Computed values

| Crystal | Functional | Remark | Result |
|---|---|---|---|
| the gas-phase dissociative ionization e⁻ + MoH(CO)4 → MoH(CO)3⁺ + CO + 2 e⁻ | PBE0-D3(BJ)//ωB97X-D3(BJ) | not checked against measurements | thermodynamic threshold (T = 0 K) 8.89 eV |
| elementary step CH3C* → CH3* + C* on NiAl(110) with mixed Al/Ni termination | RPBE//rev-vdW-DF2 | - | reaction barrier measured from the adsorbed reactant 1.55 eV |